{"formula": "monoclinic Cd5(BO3)3F", "sg": "#8", "xc": "r2SCAN", "single-crystal elastic constant C44 [GPa]": 18.3, "single-crystal elastic constant C55 [GPa]": 33.6, "single-crystal elastic constant C66 [GPa]": 39.6, "single-crystal elastic constant C15 [GPa]": 12.9, "single-crystal elastic constant C25 [GPa]": 6.0, "single-crystal elastic constant C35 [GPa]": 5.9}
{"formula": "monoclinic SrTaF7", "sg": "#11", "xc": "r2SCAN", "average electronic permittivity εel": 2.40, "average total dielectric constant (electronic + ionic)": 8.0, "mean polar phonon frequency [meV]": 43, "mean energy of the phonon modes ⟨Eph⟩ [meV]": 36}
{"formula": "monoclinic BaSrCa2Se4", "sg": "#10", "case": "300 K", "xc": "r²SCAN+rVV10", "third- to second-order force ratio F3/F2 in percent at classical thermal displacements": 18, "four-phonon share of heat-carrying phonon scattering in per cent": 9, "percent of lattice heat conduction due to interband phonon tunneling": 2}
{"formula": "trigonal CuI", "sg": "#164", "case": "p-type conduction", "xc": "HSE06 + SOC", "S (300 K, doping 1e+18 cm⁻³) [uV/K]": 449, "S (300 K, doping 1e+19 cm⁻³) [uV/K]": 256, "S (300 K, doping 1e+20 cm⁻³) [uV/K]": 99, "S (300 K, doping 1e+21 cm⁻³) [uV/K]": 41}
{"formula": "α-KLuW2O8", "xc": "r2SCAN", "optical dielectric constant": 4.14, "ionic dielectric constant": 8.83, "refractive index": 2.03, "optical anisotropy Δn": 0.084, "optical reflectivity at photon energies below Eg": 0.116, "electronic polarisability [Å³ per formula unit]": 18.8, "expt.": "refractive index 2.03 (monoclinic I2/c, at 1000 nm, middle principal value)"}
{"formula": "orthorhombic Ac2NI2Cl", "sg": "#72", "xc": "r²SCAN+rVV10", "rms displacement u_rms of I along [100] at T = 298 K [Å]": 0.140, "square root of the b-axis mean-square displacement of I at 298 K [Å]": 0.116, "rms vibrational amplitude of iodine in the c direction at 298 K [Å]": 0.118, "rms displacement u_rms of Cl along [100] at T = 298 K [Å]": 0.099, "square root of the b-axis mean-square displacement of Cl at 298 K [Å]": 0.133, "rms vibrational amplitude of chlorine in the c direction at 298 K [Å]": 0.094}
{"formula": "brushite CaHPO4·2H2O", "case": "p-type conduction", "xc": "HSE06 + SOC", "remark": "The holes are so heavy that they may hop rather than move in bands, which the calculation assumes", "peak τ-scaled power factor σS²/τ at 300 K [×10¹⁰ W/(m K² s)]": 8.5, "peak τ-scaled power factor σS²/τ at 600 K [×10¹⁰ W/(m K² s)]": 8.0, "peak τ-scaled power factor σS²/τ at 900 K [×10¹⁰ W/(m K² s)]": 6.6}
{"formula": "Mn2Co21B6", "sg": "Fm-3m", "case": "at 600 K", "xc": "r2SCAN", "frequency at 50% cumulative lattice thermal conductivity for 100 nm grains [1/cm]": 72, "frequency at 90% cumulative lattice thermal conductivity for 100 nm grains [1/cm]": 188}
{"formula": "rhombohedral Sr6P3N", "sg": "#148", "xc": "r²SCAN + SOC", "remark": "The undoped crystal's own electrons and holes change the coefficient by 10 μV/K or more up to 10¹⁹ per cm³ at 900 K, and the second set's often at heavier doping and lower temperature too. Those values hang on the gap, and on giving electrons and holes the same relaxation time. r2SCAN usually makes a gap too narrow. HSE06 gives these bands a gap of 1.54 eV; The holes are so heavy that they may hop rather than move in bands, which the calculation assumes", "carrier concentration n = p in the undoped material at 900 K [cm^-3]": 1e+17}
{"formula": "Tm2CuB4O10", "sg": "P21/c", "case": "at 300 K", "xc": "r2SCAN", "lattice thermal conductivity (kL) [W/(m K)]": 7.5, "lattice thermal conductivity κl in the absence of isotopic disorder [W/(m K)]": 7.6, "phonon thermal conductivity κph in grains of size 100 nm [W/(m K)]": 4.4, "lattice contribution to the thermal diffusivity [mm²/s]": 2.7, "isochoric volumetric heat capacity [MJ/(m³ K)]": 2.76, "Cv-weighted anharmonic phonon linewidth as % of frequency": 1.2}
{"formula": "BaB5O7F3", "sg": "Cmc21", "xc": "r2SCAN", "max. EO coefficient rij [pm/V]": 1.47, "maximum n³r [pm/V]": 5.57, "maximum electro-optic figure of merit n³r/ε (ε along the field) [pm/V]": 1.08}
{"formula": "tetragonal ZnIn2CrF6", "sg": "#139", "xc": "r²SCAN+U", "remark": "has imaginary modes; without LO-TO splitting", "highest phonon wavenumber at q = 0 (without LO–TO splitting) [1/cm]": 503}
{"formula": "orthorhombic KSr4(BO3)3", "sg": "#40", "case": "n-type conduction", "xc": "r²SCAN + SOC", "S (900 K, doping 1e+18 cm⁻³) [uV/K]": -550, "S (900 K, doping 1e+19 cm⁻³) [uV/K]": -354, "S (900 K, doping 1e+20 cm⁻³) [uV/K]": -169}
{"formula": "triclinic ZnAs", "sg": "#2", "case": "300 K", "xc": "r2SCAN", "median vg of heat-carrying phonons along the direction of lowest κ [km/s]": 1.3, "κ-weighted median phonon lifetime for transport along the least conductive direction [ps]": 16}
{"formula": "hexagonal KHgSb", "sg": "#194", "case": "p-type conduction", "xc": "HSE06 + SOC", "peak τ-scaled power factor σS²/τ at 300 K [×10¹⁰ W/(m K² s)]": 13, "peak τ-scaled power factor σS²/τ at 600 K [×10¹⁰ W/(m K² s)]": 25, "peak τ-scaled power factor σS²/τ at 900 K [×10¹⁰ W/(m K² s)]": 37}
{"formula": "orthorhombic CoB", "sg": "#62", "xc": "HSE06 + SOC", "carrier concentration n = p in the undoped material at 300 K [cm^-3]": 4.9e+18, "carrier concentration n = p in the undoped material at 600 K [cm^-3]": 6.9e+19, "carrier concentration n = p in the undoped material at 900 K [cm^-3]": 2.3e+20}